| formula | symmetry | system | functional | remark | calculated direct band gap [eV] |
|---|---|---|---|---|---|
| orthorhombic SiS2 | No. 72 | uniaxial [100] strain of -1.5%, laterally clamped | rev-vdW-DF2 | doubtful: it relaxed to a cell whose proportions differ from the given one's by over 8% | 2.885 |